{"formula": "W (110), bare", "case": "reaction HfCl4 → HfCl3* + Cl* at a full inhibitor layer of 2,2,6,6-tetramethyl-3,5-heptanedione (enol) (bound by Hthd → C11H19O2* + ½ H2; 1.3 per nm²), less one molecule per cell,, in-plane cell area 1.48 nm²", "xc": "r²SCAN+rVV10", "Bader charge of the reacting W atom at the transition state [e]": 0.08, "Bader charge of the reacting Hf atom at the transition state [e]": 1.88, "Bader charge of the reacting Cl atom at the transition state [e]": -0.67}